DFT results

1. Sc3Co2Al4 (P-6), neutral Co-on-Al antisite (11-fold site), 27-atom cell: DFT-PBEsol density of states within about 0.4 eV of the Fermi level 0.748 states/eV per atom, spin polarisation near the Fermi level -5.11 %, net spin moment of the cell 1.268 μB, largest spin moment on one atom 0.558 μB
2. Ba2CaPt7B2 (C2/m), neutral Pt-on-Ba antisite, 36-atom cell: DFT-PBEsol density of states within about 0.4 eV of the Fermi level 0.327 states/eV per atom
3. Sr4Pd8Bi3Sb (Fmm2, no. 42): BEEF-vdW density of states within about 0.4 eV of the Fermi level 0.469 states/eV per atom
4. TaW3S5Te3 (Pm, no. 6), neutral vacancy on the tellurium sublattice (site 1 of 3), 24-atom cell: r²SCAN+rVV10 mean outward shift of the defect site's first shell of neighbours -0.088 Å, largest shift of a host atom 0.111 Å
5. CsBr2 (I4/mmm), (110) surface, 13.8 Å film: DFT (LDA) ionization potential 5.94 eV
6. MgVO3 (Cmcm, no. 63), magnesium-site antimony, 12.5% Sb: SCAN+rVV10 calculated gap between filled and empty levels 0.442 eV
7. V5Mo (Cmmm, no. 65): RPA@r²SCAN energy of formation -0.05 eV per atom
8. HfTaAu (100) surface (P4/nmm, no. 129), 8.6 Å film: DFT-r2SCAN work function 3.80 eV